First-principles data

Formula & Symmetry & Functional & Result \\
\hline
CrMn4Ga & C2/m & r²SCAN with spin–orbit coupling & μ_orb of Cr (spins ∥ [−0.02 0 1]) -0.018 μ_B; orbital magnetic moment of chromium with spins along the b axis -0.017 μ_B \\
YFeF6 & R-3 & r²SCAN with spin–orbit coupling & orbital moment of Fe for c-axis magnetisation 0.010 μ_B; mL(Fe) with spins along the a direction 0.010 μ_B \\
TeV2 & P4/nmm & r²SCAN with spin–orbit coupling & orbital moment of Te for c-axis magnetisation 0.005 μ_B; mL(Te) with spins along the a direction 0.002 μ_B \\
CaFe2Ga & Pmma & r²SCAN with spin–orbit coupling & orbital moment of Ga for c-axis magnetisation 0.003 μ_B; mL(Ga) with spins along the a direction -0.004 μ_B \\
Fe4Pd3Pt & Pmma & r²SCAN with spin–orbit coupling & orbital moment of Pt for c-axis magnetisation 0.100 μ_B \\
CrMo2O8Rb & P-3m1 & r²SCAN with spin–orbit coupling & orbital moment of Cr for c-axis magnetisation -0.034 μ_B \\
CrMn2Te6 & P-31m & r²SCAN with spin–orbit coupling & orbital moment of Mn for c-axis magnetisation 0.065 μ_B; orbital moment of Cr for c-axis magnetisation 0.022 μ_B; orbital moment of Te for c-axis magnetisation 0.038 μ_B; orbital moment μL of Mn with magnetisation parallel to [1 −1 0] 0.058 μ_B; orbital moment μL of Cr with magnetisation parallel to [1 −1 0] 0.004 μ_B; orbital moment μL of Te with magnetisation parallel to [1 −1 0] 0.032 μ_B \\
F6KMoPb & P-31c & r²SCAN with spin–orbit coupling & orbital moment of Mo for c-axis magnetisation -0.083 μ_B; orbital moment μL of Mo with magnetisation parallel to [1 −1 0] -0.073 μ_B \\
AlCrSi & Fdd2 & r²SCAN with spin–orbit coupling & orbital moment of Cr for c-axis magnetisation 0.015 μ_B; mL(Cr) with spins along the a direction 0.015 μ_B \\
Sc2VCo3 & P63/mmc & r²SCAN with spin–orbit coupling & orbital moment of Co for c-axis magnetisation 0.024 μ_B; mL(Co) with spins along the a direction 0.027 μ_B \\
Se4VZr & C2/m & r²SCAN with spin–orbit coupling & μ_orb of V (spins ∥ [1 0 0.04]) -0.036 μ_B; orbital magnetic moment of vanadium with spins along the b axis -0.023 μ_B \\
Co4FeGa2V & R-3m & r²SCAN with spin–orbit coupling & orbital moment of Fe for c-axis magnetisation 0.049 μ_B; mL(Fe) with spins along the a direction 0.046 μ_B \\
Hf3S8V & C2/m & r²SCAN with spin–orbit coupling & μ_orb of V (spins ∥ [0.46 0 1]) -0.027 μ_B; orbital magnetic moment of vanadium with spins along the b axis -0.021 μ_B \\
MnRhScSi2 & I-4m2 & r²SCAN with spin–orbit coupling & μ_orb of Mn (spins ∥ [1 0 −0.77]) 0.021 μ_B; orbital magnetic moment of manganese with spins along the b axis 0.023 μ_B \\
Ir3La2Mn & R-3m & r²SCAN with spin–orbit coupling & μ_orb of La (spins ∥ [0.85 −0.85 1]) 0.002 μ_B; μ_orb of Mn (spins ∥ [0.85 −0.85 1]) 0.024 μ_B; μ_orb of Ir (spins ∥ [0.85 −0.85 1]) -0.005 μ_B; μ_orb of La (spins ∥ [1 −1 −0.53]) -0.013 μ_B; μ_orb of Mn (spins ∥ [1 −1 −0.53]) 0.053 μ_B; μ_orb of Ir (spins ∥ [1 −1 −0.53]) 0.009 μ_B \\
FeMoNiPt & I-4m2 & r²SCAN with spin–orbit coupling & orbital moment of Mo for c-axis magnetisation 0.011 μ_B; orbital moment of Ni for c-axis magnetisation -0.003 μ_B; orbital moment μL of Mo with magnetisation parallel to [110] -0.002 μ_B; orbital moment μL of Fe with magnetisation parallel to [110] 0.063 μ_B \\
Ga2Mn6Sn4Y & P6/mmm & r²SCAN with spin–orbit coupling & orbital moment of Mn for c-axis magnetisation 0.012 μ_B; orbital moment of Ga for c-axis magnetisation 0.000 μ_B; mL(Y) with spins along the a direction -0.013 μ_B; mL(Mn) with spins along the a direction 0.015 μ_B; mL(Ga) with spins along the a direction -0.003 μ_B \\
NiGePoO & P4/nmm & r²SCAN with spin–orbit coupling & orbital moment of Po for c-axis magnetisation 0.007 μ_B; mL(Po) with spins along the a direction 0.008 μ_B \\
CdMnO3 & R-3 & r²SCAN with spin–orbit coupling & orbital moment of Mn for c-axis magnetisation -0.015 μ_B; orbital moment of O for c-axis magnetisation 0.002 μ_B; mL(Mn) with spins along the a direction -0.015 μ_B; mL(O) with spins along the a direction 0.002 μ_B \\
IrPtVZn & P4mm & r²SCAN with spin–orbit coupling & orbital moment of Ir for c-axis magnetisation 0.006 μ_B; mL(V) with spins along the a direction 0.028 μ_B; mL(Ir) with spins along the a direction 0.031 μ_B \\
MnRuSi2Y2 & P-4m2 & r²SCAN with spin–orbit coupling & orbital moment of Mn for c-axis magnetisation 0.022 μ_B; orbital moment of Ru for c-axis magnetisation 0.022 μ_B; mL(Mn) with spins along the a direction 0.020 μ_B \\
AgMnSe2 & P-3m1 & r²SCAN with spin–orbit coupling & μ_orb of Mn (spins ∥ [0.02 0.01 1]) 0.019 μ_B; μ_orb of Se (spins ∥ [0.02 0.01 1]) 0.014 μ_B; orbital magnetic moment of manganese with spins along the b axis 0.018 μ_B; orbital magnetic moment of selenium with spins along the b axis 0.016 μ_B \\
MnPt5 & Cmmm & r²SCAN with spin–orbit coupling & orbital magnetic moment of manganese with spins along the b axis 0.031 μ_B; orbital moment of Mn for c-axis magnetisation 0.031 μ_B \\
Fe2MnSn & I4mm & r²SCAN with spin–orbit coupling & orbital moment of Fe for c-axis magnetisation 0.065 μ_B; orbital moment of Mn for c-axis magnetisation 0.025 μ_B; mL(Fe) with spins along the a direction 0.069 μ_B; mL(Mn) with spins along the a direction 0.019 μ_B \\
Co8Fe3Ga4Hf & R-3m & r²SCAN with spin–orbit coupling & orbital moment of Hf for c-axis magnetisation 0.001 μ_B \\
IrMnO6Zn & P-31c & r²SCAN with spin–orbit coupling & μ_orb of Mn (spins ∥ [0.21 0 1]) -0.019 μ_B; μ_orb of Ir (spins ∥ [0.21 0 1]) -0.021 μ_B; μ_orb of O (spins ∥ [0.21 0 1]) 0.011 μ_B; orbital moment μL of Mn with magnetisation parallel to [120] -0.018 μ_B; orbital moment μL of Ir with magnetisation parallel to [120] 0.005 μ_B; orbital moment μL of O with magnetisation parallel to [120] 0.011 μ_B \\
IrNi3V & Cm & r²SCAN with spin–orbit coupling & orbital moment μL of V with magnetisation parallel to [103] -0.015 μ_B; orbital moment μL of Ir with magnetisation parallel to [103] 0.043 μ_B; orbital magnetic moment of vanadium with spins along the b axis -0.006 μ_B; orbital magnetic moment of iridium with spins along the b axis 0.043 μ_B \\
FeMn & P4/nmm & r²SCAN with spin–orbit coupling & orbital moment of Mn for c-axis magnetisation 0.003 μ_B; orbital moment of Fe for c-axis magnetisation 0.047 μ_B; mL(Mn) with spins along the a direction 0.005 μ_B; mL(Fe) with spins along the a direction 0.046 μ_B \\
Ca2CuFeO3Se & P4/nmm & r²SCAN with spin–orbit coupling & orbital moment of Fe for c-axis magnetisation 0.016 μ_B; orbital moment μL of Fe with magnetisation parallel to [110] 0.017 μ_B \\
CoFeY2 & R3m & r²SCAN with spin–orbit coupling & orbital moment of Fe for c-axis magnetisation 0.027 μ_B; orbital moment of Co for c-axis magnetisation 0.019 μ_B; mL(Fe) with spins along the a direction 0.038 μ_B \\
Pd5Rh & P4/mmm & r²SCAN with spin–orbit coupling & orbital moment of Rh for c-axis magnetisation 0.105 μ_B; orbital moment μL of Rh with magnetisation parallel to [110] 0.103 μ_B \\
MnNi2 & Pnma & r²SCAN with spin–orbit coupling & orbital moment of Mn for c-axis magnetisation 0.013 μ_B; mL(Mn) with spins along the a direction 0.014 μ_B \\